According to PBEsol ΔSCF on r2SCAN+rVV10 geometries, a surface Zr atom (bonded to 6 O, and to Cl of the adsorbate; 1.6 Å below the adsorbate-free surface's top heavy atom) beside reacted SOCl2 (split into OS (on O and Zr), HCl (with H from the slab, on Zr) and Cl (on Zr)) on hydroxylated (-111) surface of monoclinic ZrO2 with 4.5 bridging OH groups per nm² (surface coverage 0.75 nm⁻²) (remark: its lab check passed, but had no case like this; other products may be lower; less sure for a transition metal in a compound) has a Zr 3d5/2 chemical shift referenced to the substrate's own Zr 3d5/2 line of -0.21 eV.
According to RPBE ΔSCF on r2SCAN+rVV10 geometries, a Zr atom (bonded to 4 N, and to 2 Ru of the surface) of intact adsorbed Zr(NEtMe)4 on Ru(0001) (clean surface) (surface coverage 0.63 nm⁻²) (remark: not checked against measurements; less sure for a transition metal in a compound) has a core-level Zr 3d5/2 binding-energy shift (relative to Zr bonded to 4 N in gaseous Zr(NEtMe)4, after adding the adsorbate-free surface's work function) of -0.21 eV.